Relaxed structures from a DFT study of an O vacancy holding one H in amorphous In-La oxide (In:La = 5:1)

They can include metastable forms and reference structures, such as a clean host or a free molecule. Learned potentials proposed many of the starting structures, and made any amorphous part.

A periodic cell (HIn50La10O89, net moment 1 μB), relaxed in HSE06:
150
Lattice="12.7897 0 0 0 12.7897 0 0 0 12.7897" pbc="T T T"
O 2.46 2.402 0.293
O 9.904 5.426 0.343
O 3.305 5.478 0.508
O 1.8 12.245 0.531
In 6.066 1.6 0.594
La 3.522 7.673 0.612
In 3.913 11.938 0.617
La 7.517 6.758 0.896
O 7.522 9.239 0.952
O 10.777 8.612 1.125
In 9.112 3.564 1.326
In 9.402 10.177 1.375
O 5.088 3.445 1.528
H 3.982 10.403 1.497
O 9.137 12.364 1.479
O 0.282 7.036 1.556
O 11.836 11.233 1.627
O 4.588 0.697 1.733
In 10.967 6.579 1.739
In 12.668 9.219 1.878
In 10.99 0.379 2.024
O 7.547 1.98 1.962
O 0.12 1.217 2.074
In 3.254 2.521 2.243
O 5.537 7.381 2.228
O 1.498 3.911 2.408
O 7.805 4.749 2.4
O 10.432 2.501 2.526
In 1.161 12.04 2.525
O 1.649 9.976 2.714
In 12.445 3.074 2.94
O 9.239 7.006 2.872
O 11.812 5.107 3.034
O 2.794 7.274 2.985
In 1.212 5.876 3.144
In 8.059 0.235 3.159
La 6.477 9.533 3.218
In 6.459 3.314 3.269
O 6.392 11.923 3.327
O 8.809 10.283 3.358
O 2.631 0.581 3.51
In 4.603 6.221 3.694
In 4.698 0.188 3.914
O 4.678 2.369 3.966
O 11.698 9.261 4.029
O 10.014 0.32 4.069
In 2.87 9.072 4.162
In 8.078 5.88 4.342
In 9.579 8.573 4.256
O 4.495 10.316 4.387
O 0.208 12.27 4.357
O 6.125 5.027 4.535
O 7.665 1.842 4.556
O 3.193 4.902 4.611
O 7.396 7.919 4.655
In 9.792 2.349 4.78
O 11.93 2.997 5.015
O 9.349 4.394 5.055
In 11.339 5.192 5.129
O 0.468 6.27 5.101
O 4.346 7.518 5.338
La 11.172 11.383 5.329
In 1.607 0.527 5.433
O 10.601 7.121 5.479
In 12.479 8.291 5.726
In 4.198 3.409 5.765
O 1.744 8.701 5.85
O 5.35 0.11 5.933
O 9.595 9.555 6.131
O 2.814 11.76 6.245
O 2.842 1.922 6.407
La 2.481 6.395 6.376
In 4.818 10.89 6.405
In 7.059 1.289 6.494
O 6.002 3.002 6.826
O 8.16 6.394 6.796
La 6.145 7.461 6.757
O 9.233 2.073 6.86
O 0.207 0.966 6.997
O 12.621 10.323 6.959
In 12.477 2.937 7.222
O 11.232 4.61 7.189
O 6.547 9.814 7.163
In 9.779 7.664 7.394
O 4.022 4.719 7.507
In 1.855 10.254 7.49
In 8.443 10.712 7.454
O 3.785 9.43 7.75
O 10.389 11.735 7.667
In 3.562 0.478 7.763
La 8.898 4.389 7.803
O 11.981 7.843 7.762
O 7.752 12.648 7.886
O 0.911 4.446 8.018
In 9.719 0.756 8.388
O 4.997 11.854 8.503
In 12.252 5.927 8.616
O 2.139 6.67 8.674
O 9.354 9.318 8.726
In 11.555 10.015 8.739
O 2.021 12.109 8.726
In 5.513 3.655 8.773
O 10.108 6.268 8.942
O 11.539 1.926 9.046
In 0.241 0.415 9.058
O 5.352 7.711 9.119
In 5.418 9.872 9.146
O 4.218 1.879 9.191
In 2.711 4.741 9.166
O 7.163 2.372 9.341
O 7.146 5.039 9.276
O 1.356 9.327 9.517
In 3.151 8.075 9.745
La 6.196 0.373 10.055
O 12.301 11.532 10.077
O 9.726 4.003 10.3
O 4.61 4.997 10.322
O 9.396 0.809 10.382
In 6.3 6.473 10.515
O 7.078 10.156 10.453
O 11.216 9.07 10.637
O 1.316 0.859 10.835
O 2.198 3.696 10.789
O 12.27 6.164 10.806
In 9.039 9.209 10.775
O 4.044 9.681 10.85
In 7.771 3.515 10.941
La 2.072 11.208 10.917
In 10.11 5.957 11.027
In 3.226 1.843 11.11
In 10.806 2.336 11.09
In 0.274 8.172 11.08
O 8.447 7.29 11.314
O 2.135 7.305 11.531
O 4.033 12.642 11.464
O 5.344 2.477 11.642
O 9.585 10.795 12.087
In 11.693 11.067 12.078
O 6.851 4.967 12.164
O 5.628 7.581 12.2
In 6.043 9.73 12.229
O 6.902 0.044 12.258
In 8.96 0.122 12.259
O 12.303 3.091 12.322
O 8.936 2.436 12.403
In 4.79 4.38 12.407
O 11.312 0.421 12.514
La 1.17 4.781 12.45
O 0.506 9.743 12.484
In 0.623 1.315 12.775

A periodic cell (HIn50La10O89, charge -1), relaxed in r2SCAN:
150
Lattice="12.7897 0 0 0 12.7897 0 0 0 12.7897" pbc="T T T"
O 0.99 12.209 0.213
O 2.483 2.196 0.294
O 9.89 5.383 0.36
In 4.547 11.611 0.417
In 6.016 1.585 0.596
O 3.353 5.571 0.582
La 3.534 7.793 0.561
H 2.987 10.751 0.646
La 7.55 6.725 0.886
O 7.738 9.143 0.986
O 10.829 8.483 1.12
O 5.032 3.373 1.447
In 9.085 3.551 1.361
In 9.567 10.178 1.404
O 0.393 6.912 1.528
O 9.072 12.367 1.481
O 4.632 0.466 1.697
O 11.612 11.159 1.656
In 11.027 6.493 1.756
In 12.695 9.139 1.863
In 10.935 0.408 2.022
O 0.073 1.244 2.026
O 7.508 1.988 1.964
In 3.224 2.411 2.215
O 5.578 7.464 2.213
In 1.155 12.083 2.334
O 1.533 3.864 2.364
O 7.741 4.738 2.401
O 10.421 2.514 2.556
O 1.651 10.04 2.616
O 9.29 6.91 2.892
In 12.472 3.057 2.961
O 2.836 7.376 3.007
O 11.892 5.083 3.076
In 8.04 0.266 3.162
In 1.364 5.821 3.199
In 6.394 3.304 3.272
La 6.577 9.514 3.256
O 2.577 0.549 3.42
O 8.92 10.272 3.396
O 6.46 11.883 3.493
In 4.659 6.322 3.693
In 4.636 0.046 3.885
O 4.617 2.304 3.924
O 11.769 9.21 3.978
O 9.998 0.32 4.079
In 2.83 9.195 4.112
In 9.627 8.504 4.241
O 0.167 12.224 4.216
O 4.463 10.431 4.315
In 8.104 5.838 4.366
O 7.642 1.88 4.548
O 3.165 4.985 4.525
O 6.1 5.027 4.55
O 7.434 7.894 4.644
In 9.805 2.33 4.799
O 11.987 2.943 5.038
O 9.413 4.357 5.036
O 0.56 6.248 5.15
In 11.405 5.164 5.158
La 11.149 11.346 5.279
In 1.511 0.482 5.367
O 4.473 7.561 5.398
O 10.703 7.108 5.464
In 4.07 3.401 5.688
In 12.523 8.274 5.721
O 1.768 8.777 5.819
O 5.236 0.113 5.961
O 9.634 9.508 6.119
O 2.768 11.754 6.199
In 6.998 1.28 6.447
O 2.683 1.936 6.353
La 2.583 6.537 6.39
In 4.796 10.834 6.425
O 8.33 6.348 6.628
O 5.875 2.972 6.718
O 9.21 2.051 6.855
La 6.257 7.293 6.887
O 12.593 10.314 6.948
O 0.075 0.842 6.961
In 12.46 2.854 7.247
O 11.295 4.587 7.201
O 6.514 9.755 7.183
O 3.905 4.727 7.441
In 9.862 7.629 7.395
In 8.418 10.652 7.428
In 1.819 10.299 7.521
In 3.551 0.496 7.698
O 10.35 11.67 7.7
La 8.887 4.366 7.84
O 12.039 7.804 7.768
O 3.716 9.421 7.767
O 7.703 12.624 7.824
O 0.85 4.204 8.322
In 9.679 0.709 8.379
O 4.989 11.84 8.506
In 5.495 3.771 8.635
O 6.934 5.414 8.748
In 12.329 5.888 8.659
O 1.991 6.607 8.685
O 9.281 9.242 8.711
O 2.036 12.115 8.73
In 11.569 9.982 8.766
O 10.146 6.212 8.943
In 0.219 0.37 9.048
O 4.209 1.926 9.127
O 11.442 1.854 9.08
O 5.249 7.735 9.135
O 7.166 2.579 9.194
In 2.692 4.695 9.215
In 5.377 9.871 9.222
O 1.286 9.335 9.536
In 3.075 8.065 9.715
La 6.247 0.423 9.965
O 12.264 11.522 10.124
O 4.653 5.045 10.241
O 9.07 0.865 10.327
O 9.559 4.009 10.318
In 6.332 6.498 10.463
O 11.177 8.894 10.539
O 7.089 10.125 10.513
O 1.306 1.012 10.718
In 9.076 9.202 10.791
O 12.27 6.106 10.87
O 3.959 9.642 10.854
In 7.655 3.353 11.045
O 2.48 3.806 11.036
In 10.103 5.941 11.037
La 2.113 11.233 11.024
In 3.251 1.802 11.08
In 10.703 2.357 11.088
In 0.238 8.141 11.096
O 8.427 7.261 11.277
O 4.087 12.656 11.404
O 2.116 7.23 11.514
O 5.496 2.506 11.569
O 6.815 4.987 12.053
O 9.703 10.789 12.078
O 6.862 0.046 12.22
In 8.94 0.049 12.23
O 12.258 3.216 12.241
O 5.67 7.59 12.195
In 11.863 11.24 12.216
In 4.684 4.389 12.316
O 8.909 2.402 12.448
In 6.208 9.675 12.374
O 11.129 0.56 12.472
La 1.153 4.928 12.524
O 0.473 9.617 12.546
In 0.529 1.448 12.666

A periodic cell (HIn50La10O89, charge -1), relaxed in HSE06:
150
Lattice="12.7897 0 0 0 12.7897 0 0 0 12.7897" pbc="T T T"
O 0.988 12.216 0.237
O 2.465 2.233 0.294
O 9.908 5.393 0.364
In 4.526 11.591 0.399
O 3.345 5.537 0.537
In 6.012 1.558 0.593
La 3.563 7.738 0.58
H 2.98 10.715 0.642
La 7.562 6.722 0.882
O 7.729 9.133 0.986
O 10.819 8.487 1.163
O 5.031 3.356 1.443
In 9.1 3.552 1.361
In 9.557 10.179 1.398
O 9.07 12.369 1.468
O 0.377 6.925 1.573
O 4.615 0.451 1.663
O 11.595 11.168 1.66
In 11.022 6.495 1.775
In 12.68 9.153 1.854
In 10.921 0.413 2.018
O 0.053 1.253 2.033
O 7.497 1.971 1.955
In 3.22 2.421 2.209
O 5.58 7.425 2.227
O 1.525 3.861 2.4
O 7.748 4.732 2.365
In 1.141 12.103 2.352
O 10.414 2.509 2.559
O 1.614 10.057 2.625
O 9.283 6.908 2.904
In 12.46 3.056 2.981
O 2.852 7.368 3.036
O 11.871 5.071 3.081
In 8.037 0.252 3.152
In 6.4 3.299 3.238
In 1.356 5.822 3.203
La 6.579 9.5 3.237
O 2.591 0.54 3.417
O 8.905 10.248 3.379
O 6.443 11.868 3.404
In 4.676 6.318 3.743
In 4.659 0.064 3.853
O 4.627 2.301 3.903
O 11.764 9.227 4.011
O 9.991 0.31 4.077
In 2.789 9.207 4.099
In 9.619 8.504 4.248
O 0.18 12.248 4.242
O 4.473 10.346 4.328
In 8.094 5.84 4.362
O 7.644 1.853 4.539
O 3.189 4.962 4.541
O 6.126 4.993 4.511
O 7.426 7.892 4.643
In 9.788 2.327 4.803
O 11.956 2.949 5.045
O 9.396 4.358 5.017
O 0.554 6.235 5.138
In 11.379 5.165 5.154
La 11.163 11.328 5.266
In 1.544 0.47 5.383
O 10.705 7.114 5.46
O 4.503 7.448 5.495
In 4.089 3.376 5.685
In 12.532 8.256 5.719
O 1.776 8.752 5.818
O 5.283 0.064 5.898
O 9.622 9.522 6.114
O 2.776 11.743 6.218
O 2.755 1.885 6.343
In 6.993 1.264 6.431
La 2.581 6.494 6.393
In 4.798 10.833 6.411
O 8.341 6.366 6.639
O 5.87 2.937 6.738
O 9.2 2.076 6.861
La 6.287 7.344 6.925
O 0.149 0.901 6.994
O 12.601 10.305 6.964
O 11.253 4.584 7.195
O 6.527 9.786 7.198
In 12.436 2.877 7.257
In 9.871 7.646 7.39
In 8.427 10.675 7.424
O 3.878 4.663 7.453
In 1.827 10.286 7.531
In 3.539 0.475 7.734
O 12.044 7.78 7.75
O 10.354 11.704 7.668
La 8.868 4.392 7.842
O 3.739 9.462 7.767
O 7.714 12.643 7.824
O 0.831 4.271 8.271
In 9.678 0.729 8.37
O 5.009 11.871 8.503
In 5.484 3.772 8.638
In 12.278 5.887 8.65
O 6.903 5.43 8.736
O 2.081 6.63 8.686
O 9.305 9.276 8.7
O 2.027 12.104 8.742
In 11.555 10.023 8.761
O 10.127 6.228 8.945
In 0.227 0.382 9.059
O 11.453 1.86 9.073
O 4.208 1.907 9.151
O 7.15 2.608 9.233
In 2.678 4.704 9.203
O 5.262 7.764 9.159
In 5.379 9.902 9.223
O 1.309 9.343 9.544
In 3.095 8.085 9.739
La 6.222 0.469 9.965
O 12.258 11.539 10.125
O 9.119 0.885 10.326
O 9.564 4.021 10.319
O 4.646 5.021 10.258
In 6.307 6.491 10.462
O 11.186 8.9 10.502
O 7.094 10.086 10.518
O 1.306 0.991 10.737
In 9.087 9.197 10.775
O 3.963 9.677 10.839
O 12.267 6.124 10.852
O 2.414 3.789 10.983
In 10.105 5.945 11.04
La 2.1 11.238 11.029
In 3.236 1.809 11.089
In 10.705 2.361 11.079
In 7.673 3.365 11.06
In 0.242 8.161 11.077
O 8.448 7.267 11.287
O 4.068 12.662 11.413
O 2.11 7.265 11.538
O 5.486 2.5 11.59
O 6.819 4.995 12.043
O 9.706 10.782 12.073
In 8.948 0.047 12.215
O 6.883 0.069 12.182
O 12.265 3.201 12.218
O 5.67 7.581 12.204
In 11.857 11.261 12.223
In 4.719 4.376 12.327
O 8.921 2.421 12.449
In 6.214 9.665 12.369
O 11.125 0.559 12.479
La 1.157 4.917 12.485
O 0.426 9.63 12.536
In 0.527 1.446 12.677

A periodic cell (HIn50La10O89, charge +1), relaxed in r2SCAN:
150
Lattice="12.7897 0 0 0 12.7897 0 0 0 12.7897" pbc="T T T"
O 2.527 2.369 0.248
O 9.883 5.43 0.353
O 3.345 5.481 0.532
O 1.872 12.207 0.508
La 3.499 7.696 0.618
In 3.964 11.837 0.565
In 6.048 1.505 0.664
La 7.465 6.853 0.85
O 7.566 9.386 1.018
O 10.837 8.597 1.062
In 9.114 3.603 1.374
O 5.09 3.373 1.489
O 0.362 7.016 1.507
In 9.535 10.206 1.459
O 9.142 12.375 1.503
O 11.781 11.205 1.564
In 11.001 6.583 1.722
O 4.537 0.614 1.769
In 12.736 9.205 1.86
In 11.002 0.39 2.021
O 0.149 1.188 2.033
O 7.555 1.979 1.976
In 3.245 2.476 2.241
O 5.551 7.456 2.223
O 1.52 3.885 2.353
O 7.737 4.79 2.369
O 10.459 2.498 2.513
In 1.216 12.056 2.509
O 1.792 9.997 2.582
O 9.242 7.042 2.824
In 12.464 3.077 2.902
O 11.86 5.122 3.015
O 2.815 7.305 3.017
In 8.078 0.247 3.194
In 1.275 5.848 3.151
In 6.446 3.322 3.29
La 6.517 9.535 3.337
O 8.894 10.341 3.437
O 6.42 11.933 3.407
O 2.591 0.621 3.539
In 4.638 6.276 3.698
In 4.652 0.123 3.956
O 4.665 2.348 3.962
O 11.759 9.264 3.966
O 10.042 0.341 4.073
In 2.891 9.117 4.158
In 8.108 5.888 4.319
In 9.611 8.562 4.264
O 0.197 12.212 4.314
O 4.467 10.443 4.368
O 3.164 4.942 4.544
O 7.667 1.874 4.561
O 6.122 5.058 4.569
O 7.436 7.923 4.681
In 9.82 2.35 4.787
O 9.399 4.38 4.948
O 11.981 2.981 4.995
In 11.37 5.192 5.119
O 0.5 6.28 5.108
La 11.139 11.401 5.343
In 1.528 0.538 5.442
O 4.414 7.598 5.354
O 10.668 7.14 5.455
In 4.106 3.411 5.721
In 12.491 8.312 5.72
O 1.751 8.768 5.842
O 5.277 0.123 6.01
O 9.632 9.538 6.159
O 2.794 11.782 6.23
La 2.509 6.467 6.338
O 2.721 1.966 6.436
In 7.031 1.316 6.475
In 4.796 10.847 6.453
O 8.294 6.336 6.634
O 5.913 3.005 6.753
O 9.243 2.064 6.861
La 6.202 7.211 6.867
O 0.03 0.883 6.967
O 12.583 10.338 6.955
In 12.404 2.897 7.195
O 11.214 4.619 7.177
O 6.511 9.735 7.208
In 9.803 7.634 7.391
O 3.965 4.79 7.451
In 1.806 10.321 7.484
In 8.406 10.677 7.45
In 3.599 0.508 7.722
O 11.969 7.863 7.787
O 3.699 9.467 7.842
O 10.336 11.693 7.754
La 8.855 4.372 7.862
O 7.699 12.642 7.852
O 0.848 4.294 8.099
In 9.661 0.742 8.422
In 12.29 5.913 8.627
O 1.924 6.594 8.634
O 4.996 11.839 8.563
In 5.507 3.766 8.681
In 11.515 9.98 8.745
O 2.014 12.168 8.715
O 6.898 5.438 8.798
O 9.251 9.257 8.753
In 0.186 0.406 9.045
O 10.105 6.242 8.959
O 11.434 1.877 9.129
In 2.659 4.678 9.13
O 5.198 7.725 9.131
O 4.263 1.923 9.166
O 7.205 2.591 9.206
In 5.447 9.853 9.182
O 1.323 9.339 9.527
In 3.039 8.023 9.615
La 6.276 0.422 9.995
O 12.308 11.505 10.074
O 4.591 4.936 10.318
O 9.007 0.842 10.364
O 9.601 4.003 10.351
In 6.24 6.492 10.501
O 6.999 10.266 10.588
O 11.18 9.084 10.676
O 1.277 0.845 10.825
O 2.197 3.67 10.801
O 12.243 6.147 10.839
In 8.966 9.222 10.809
O 4.044 9.524 10.926
La 2.053 11.231 10.902
In 3.205 1.815 11.039
In 10.072 5.962 11.045
In 10.781 2.373 11.142
In 7.708 3.348 11.076
In 0.249 8.144 11.103
O 8.389 7.297 11.312
H 4.663 8.842 11.363
O 4.074 12.694 11.391
O 2.133 7.251 11.47
O 5.688 2.442 11.63
O 6.843 5.023 12.067
O 5.508 7.688 12.132
O 9.553 10.792 12.112
In 11.678 11.008 12.052
In 8.998 0.106 12.276
O 11.277 0.437 12.429
O 12.3 3.125 12.371
In 4.797 4.332 12.394
O 6.888 12.61 12.369
O 8.991 2.383 12.483
La 1.184 4.831 12.461
O 0.555 9.733 12.477
In 6.289 10.477 12.571
In 0.636 1.346 12.752

A periodic cell (HIn50La10O89, charge +1), relaxed in HSE06:
150
Lattice="12.7897 0 0 0 12.7897 0 0 0 12.7897" pbc="T T T"
O 2.497 2.365 0.244
O 9.915 5.432 0.356
O 3.321 5.433 0.487
O 1.881 12.195 0.526
La 3.531 7.626 0.622
In 3.965 11.86 0.55
In 6.06 1.509 0.662
La 7.457 6.845 0.832
O 7.551 9.391 1.003
O 10.825 8.605 1.099
In 9.144 3.606 1.372
O 5.09 3.378 1.473
In 9.522 10.208 1.45
O 9.139 12.379 1.496
O 0.335 7.042 1.561
O 11.76 11.208 1.573
O 4.535 0.637 1.742
In 10.992 6.589 1.74
In 12.714 9.225 1.861
In 10.996 0.382 2.033
O 0.136 1.192 2.031
O 7.552 1.97 1.977
In 3.251 2.494 2.218
O 5.554 7.424 2.239
O 7.754 4.785 2.328
O 1.513 3.882 2.383
O 10.465 2.49 2.511
In 1.223 12.075 2.522
O 1.744 10.009 2.614
O 9.24 7.042 2.839
In 12.461 3.072 2.93
O 11.851 5.112 3.018
O 2.826 7.291 3.043
In 8.073 0.237 3.187
In 1.256 5.854 3.15
In 6.458 3.327 3.258
La 6.52 9.523 3.313
O 8.877 10.315 3.419
O 6.403 11.929 3.353
O 2.619 0.601 3.545
In 4.652 6.272 3.744
In 4.684 0.168 3.933
O 4.677 2.359 3.935
O 11.746 9.285 4.01
O 10.033 0.331 4.077
In 2.85 9.113 4.151
In 8.102 5.891 4.308
In 9.602 8.563 4.274
O 0.205 12.244 4.325
O 4.487 10.328 4.389
O 6.154 5.032 4.527
O 7.668 1.85 4.557
O 3.193 4.916 4.562
O 7.426 7.923 4.679
In 9.804 2.347 4.793
O 9.392 4.382 4.917
O 11.954 2.985 5.005
In 11.35 5.194 5.115
O 0.496 6.267 5.101
La 11.157 11.379 5.328
O 4.432 7.491 5.446
In 1.559 0.518 5.455
O 10.673 7.146 5.455
In 4.117 3.383 5.717
In 12.5 8.295 5.724
O 1.757 8.742 5.85
O 5.311 0.08 5.966
O 9.617 9.547 6.16
O 2.801 11.761 6.247
La 2.513 6.425 6.337
O 2.782 1.912 6.425
In 4.796 10.838 6.438
In 7.03 1.301 6.463
O 8.308 6.352 6.643
O 5.902 2.967 6.764
O 9.23 2.089 6.868
La 6.233 7.269 6.894
O 0.098 0.934 6.992
O 12.592 10.333 6.969
In 12.382 2.915 7.207
O 11.185 4.619 7.17
O 6.519 9.763 7.23
In 9.81 7.648 7.388
In 8.413 10.695 7.449
O 3.925 4.713 7.461
In 1.812 10.308 7.497
In 3.596 0.482 7.749
O 10.338 11.719 7.72
O 11.969 7.853 7.781
La 8.838 4.399 7.869
O 3.716 9.504 7.855
O 7.71 12.659 7.857
O 0.81 4.331 8.107
In 9.662 0.756 8.407
In 12.249 5.916 8.622
O 1.995 6.6 8.631
O 5.019 11.868 8.567
In 5.494 3.76 8.673
In 11.499 10.008 8.737
O 2.014 12.159 8.73
O 6.86 5.453 8.768
O 9.267 9.286 8.75
In 0.193 0.409 9.046
O 10.091 6.255 8.961
O 11.445 1.878 9.11
In 2.64 4.675 9.124
O 4.258 1.905 9.188
O 7.193 2.616 9.232
O 5.206 7.758 9.151
In 5.447 9.884 9.191
O 1.349 9.344 9.537
In 3.053 8.032 9.63
La 6.258 0.467 9.994
O 12.301 11.514 10.064
O 4.586 4.911 10.315
O 9.073 0.875 10.365
O 9.599 4.019 10.351
In 6.205 6.471 10.485
O 6.994 10.243 10.606
O 11.186 9.099 10.655
O 1.261 0.828 10.839
O 2.176 3.656 10.775
O 12.239 6.171 10.823
In 8.969 9.223 10.802
O 4.044 9.541 10.935
La 2.031 11.234 10.914
In 3.172 1.807 11.038
In 10.076 5.969 11.05
In 10.77 2.375 11.112
In 7.719 3.355 11.086
In 0.252 8.166 11.089
O 8.42 7.309 11.331
H 4.651 8.875 11.369
O 4.055 12.704 11.385
O 2.124 7.281 11.485
O 5.71 2.444 11.643
O 6.848 5.026 12.045
In 11.662 11.02 12.044
O 5.491 7.598 12.147
O 9.55 10.795 12.105
In 9.015 0.12 12.27
O 12.299 3.112 12.318
O 6.911 12.64 12.339
O 11.278 0.426 12.435
In 4.817 4.326 12.382
La 1.176 4.81 12.423
O 8.999 2.398 12.484
O 0.519 9.754 12.466
In 6.311 10.533 12.577
In 0.611 1.344 12.755

A periodic cell (HIn50La10O89, charge +1), relaxed in r2SCAN:
150
Lattice="12.7897 0 0 0 12.7897 0 0 0 12.7897" pbc="T T T"
In 0.717 1.305 0.009
O 2.565 2.429 0.236
O 9.886 5.4 0.328
In 4.058 11.803 0.536
H 6.917 12.001 0.509
O 1.928 12.208 0.507
O 3.34 5.486 0.553
In 5.992 1.646 0.668
La 3.391 7.699 0.661
La 7.486 6.781 0.93
O 7.428 9.326 0.952
O 10.795 8.608 1.103
In 9.073 3.547 1.304
In 9.375 10.139 1.391
O 5.078 3.439 1.537
O 0.339 7.008 1.509
O 9.158 12.345 1.481
O 11.923 11.233 1.565
O 4.529 0.638 1.728
In 10.979 6.571 1.705
O 7.561 1.998 1.939
In 12.712 9.189 1.88
In 11.028 0.341 2.039
O 0.17 1.168 2.056
O 5.522 7.44 2.247
In 3.23 2.49 2.263
O 1.521 3.901 2.355
O 7.794 4.75 2.429
O 10.423 2.471 2.483
In 1.227 12.005 2.492
O 1.796 9.941 2.589
In 12.426 3.097 2.765
O 9.238 7.015 2.849
O 11.827 5.126 3.012
O 2.775 7.271 3.012
In 8.092 0.254 3.164
In 1.233 5.842 3.171
In 6.465 3.319 3.328
La 6.469 9.522 3.291
O 6.419 11.941 3.271
O 8.819 10.295 3.381
O 2.595 0.605 3.528
In 4.595 6.235 3.68
In 4.662 0.117 3.899
O 4.661 2.359 3.971
O 11.736 9.248 3.987
O 10.052 0.316 4.064
In 9.609 8.571 4.248
In 2.896 9.091 4.18
O 4.451 10.475 4.339
O 0.212 12.168 4.322
In 8.113 5.875 4.377
O 7.687 1.867 4.536
O 3.147 4.936 4.599
O 6.112 5.067 4.572
O 7.437 7.915 4.696
In 9.848 2.325 4.8
O 12.027 2.985 4.903
O 9.39 4.358 5.059
In 11.361 5.181 5.114
O 0.468 6.274 5.125
O 4.371 7.638 5.274
In 1.54 0.498 5.422
La 11.162 11.421 5.41
O 10.594 7.099 5.474
In 12.463 8.304 5.733
In 4.127 3.421 5.751
O 5.256 0.157 5.945
O 1.728 8.747 5.85
O 9.653 9.537 6.146
O 2.781 11.78 6.26
O 2.639 2.014 6.44
La 2.48 6.463 6.394
In 4.8 10.898 6.424
In 7.035 1.297 6.455
O 5.956 3.009 6.748
O 8.17 6.304 6.772
La 6.129 7.334 6.77
O 9.244 1.997 6.856
O 0.038 0.928 7.002
In 12.761 2.973 6.959
O 12.596 10.331 6.987
O 11.323 4.509 7.178
O 6.509 9.753 7.153
In 9.758 7.619 7.399
In 8.417 10.665 7.428
O 4.099 4.827 7.474
In 1.828 10.272 7.521
In 3.537 0.516 7.739
O 7.668 12.582 7.744
La 8.957 4.292 7.826
O 11.969 7.835 7.773
O 3.753 9.408 7.753
O 10.348 11.695 7.783
O 1.044 4.474 7.879
In 9.563 0.715 8.504
O 4.964 11.848 8.498
In 12.297 5.889 8.589
In 5.569 3.666 8.71
O 2.076 6.658 8.7
O 9.232 9.242 8.744
O 1.966 12.174 8.723
In 11.497 9.989 8.761
O 10.127 6.2 8.912
In 0.121 0.404 9.091
O 4.233 1.951 9.137
In 2.77 4.737 9.148
O 5.328 7.673 9.13
In 5.411 9.843 9.134
O 7.276 2.367 9.178
O 7.161 5.037 9.289
O 11.287 1.72 9.357
O 1.358 9.317 9.529
In 3.143 8.051 9.755
La 6.281 0.304 10.017
O 12.322 11.463 10.12
O 8.664 0.222 10.289
O 4.621 4.946 10.345
O 9.715 3.996 10.362
In 6.318 6.483 10.548
O 6.942 10.183 10.589
O 2.123 3.669 10.721
O 11.162 9.021 10.654
O 1.275 0.88 10.836
O 12.263 6.115 10.785
In 8.935 9.255 10.802
O 4.027 9.669 10.839
In 7.707 3.467 10.931
La 2.082 11.228 10.907
In 3.215 1.846 11.027
In 10.078 5.992 11.009
In 0.257 8.133 11.05
In 10.912 2.493 11.275
O 8.389 7.302 11.316
O 4.108 12.734 11.399
O 2.117 7.229 11.524
O 5.68 2.48 11.596
O 9.598 10.757 12.134
In 11.712 10.975 12.095
In 9.092 0.113 12.246
O 6.873 4.996 12.194
O 5.537 7.576 12.231
O 8.98 2.341 12.343
In 5.812 9.694 12.307
O 11.285 0.456 12.45
In 4.819 4.375 12.419
La 1.226 4.842 12.454
O 0.561 9.671 12.485
O 12.353 3.134 12.607
O 6.897 12.648 12.58
